Calculated properties

Calculations on KErS2 (P63/mmc) with HSE06 hybrid DFT yield a magnetic moment of 0.75 μB per atom. Calculations on BaTi$_2$GaO$_6$ (Cm) with r2SCAN meta-GGA yield a magnetic moment of 0.10 μB per atom. With MGGAC, we obtain for V2Sn2S3Se5 (P3m1) (spins ferromagnetic) a magnetic moment of 0.18 μB per atom. Calculations on Na$_2$OsCl$_6$ (R$\bar{3}$) (under biaxial strain of -0.5% in the (0001) plane) with HSE12s yield a magnetic moment of 0.22 μB per atom. Calculations on Ce$_5$P$_4$S (Immm) with HSE06 hybrid DFT yield a magnetic moment of 0.52 μB per atom. With HSE06 hybrid DFT, we obtain for LaCoNb$_2$O$_7$Br (P4/mmm) a magnetic moment of 0.25 μB per atom. With MVS, we obtain for Ca$_2$RuBiO$_6$ (Fm$\bar{3}$m) a magnetic moment of 0.30 μB per atom. Calculations on Mn$_6$Ge$_2$P (P$\bar{6}$2m) (ferromagnetic) with SCAN+rVV10 (remark: doubtful: it relaxed to a cell whose proportions differ from the given one's by over 8%) yield a magnetic moment of 1.95 μB per atom. With DFT (PBEsol), we obtain for CuCo$_2$CrO$_4$ (C2/m) ((001) biaxial strain, ε$_∥$ = +2.4%, ε$_⊥$ = 0) a magnetic moment of 0.54 μB per atom. When Mn3Ga (cubic D0_3, Fm-3m) is measured, the saturation moment per atom is 0.133 μB (film, 300 K, on V-buffered MgO, possible atomic disorder). With HSE06 hybrid DFT, we obtain for cubic Mn3Ga (Fm-3m) a magnetic moment of 1.01 μB per atom. With r2SCAN meta-GGA, we obtain for MgMnSi (P4/nmm) a magnetic moment of 0.82 μB per atom. With HSE06 hybrid DFT, we obtain for Mg$_2$CoCuN$_2$ (Pmmm) a magnetic moment of 0.00 μB per atom.